First-principles data

Task: estimate the r2SCAN result for Zn diffusing interstitially in aluminum oxide in C2/m (θ-phase, neutral).
Answer: ΔE_m ([0 1 0] direction) 0.48 eV, upper bound on the migration barrier in the (1 0 0) plane 2.44 eV and migration barrier ΔE_m in all three dimensions (upper limit) 3.04 eV